compound, system, method, remark, net W deposition per ALD cycle at 100 °C [atoms/nm²], net W deposition per ALD cycle at 200 °C [atoms/nm²], net W deposition per ALD cycle at 300 °C [atoms/nm²]
tungsten thermal ALD on the W(110) surface by alternating WF6 and N2H4 pulses, "doses: 10 Pa for 2 s then 100 Pa for 10 s, with 5 s purges", a mean-field microkinetic model on RPBE//rev-vdW-DF2 (worse than guessing on published processes), "this model missed its lab check; saturation is unsure, as dense layers rebuild the surface; no growth of W; that may be false, as this functional puts deposition too far uphill", 0.00, 0.00, -0.028